First-principles data

Within r²SCAN ΔSCF on r²SCAN+rVV10 geometries, a surface Cu atom (bonded to 9 Cu, and to Sb of the adsorbate; level with the adsorbate-free surface's top heavy atom; one of 3 alike) beside intact adsorbed SbMe3 on clean Cu(111) (coverage 1.14 per nm²) (remark: its lab check passed, but had no case like this) is found to have a core-level Cu 2p3/2 binding energy (from the Fermi level, calibrated to one measured line) of 932.85 eV, a core-level Cu 2p3/2 binding-energy shift (relative to the substrate's own line) of 0.05 eV, an initial-state part of the Cu 2p3/2 shift (relative to the substrate's own line) of 0.00 eV and a final-state (screening) part of the Cu 2p3/2 shift (relative to the substrate's own line) of 0.05 eV.